aqueous hydrolysis by water of the Ti-O bond in the titanium silicate cluster model Ti(OSiH3)2(OH)-OSiH3, hydrolysis in pure H₂O, 3 explicit waters in addition to the reactants
functional: ωB97M-V/SMD//B3LYP-D4
remark: this method missed its lab check; the metal has fewer neighbors than in many solids, so may react far more easily than its film; the metal may hold too few waters; ωB97M-V's barriers on metals are below measured ones; forms with a further bridge, which can be much lower, were left out
Gibbs energy barrier at 25 °C (largest rise from the reactants or any minimum reached first): 50.2 kJ/mol
log10 of the Eyring rate per bond in s⁻¹ (25 °C, in pure water): 4.0

cleavage of the Si–O bond by H3PO4 in water for the Si(OH)3-OSi(OSiH3)3 cluster model of SiO2, extra explicit waters: 3, etchant: 1 M, mechanism: associative
functional: PBE0-D3(BJ)/SMD//B3LYP-D4
remark: this method missed its lab check
Gibbs energy barrier at 25 °C (largest rise from the reactants or any minimum reached first): 71.0 kJ/mol
log10 of the Eyring rate per bond in s⁻¹ (25 °C, 1 mol/L of etchant): 0.4

aqueous Si-Si bond cleavage of SiH(OH)-Si by water with H3PO4 assisting, ten-atom silicon cage capped with H, edge site, as on the (100) face (cluster model), extra explicit waters: 3, etchant: 1 M, mechanism: associative
functional: LC-ωPBE-D3(BJ)/SMD//B3LYP-D4
remark: this method missed its lab check
Gibbs energy barrier at 25 °C (largest rise from the reactants or any minimum reached first): 111.8 kJ/mol
log10 of the Eyring rate per bond in s⁻¹ (25 °C, 1 mol/L of etchant): -6.8

neutral hydrolysis of the W–N bond of WO2(OH)-NHWO2OH (a model cluster for the oxidized tungsten nitride surface) in water, hydrolysis in pure H₂O, 3 explicit waters in addition to the reactants
functional: ωB97M-V/SMD//B3LYP-D4
remark: this method missed its lab check; the metal has fewer neighbors than in many solids, so may react far more easily than its film; the metal may hold too few waters; ωB97M-V's barriers on metals are below measured ones; forms with a further bridge, which can be much lower, were left out
Gibbs energy barrier at 25 °C (largest rise from the reactants or any minimum reached first): 26.9 kJ/mol
log10 of the Eyring rate per bond in s⁻¹ (25 °C, in pure water): 8.1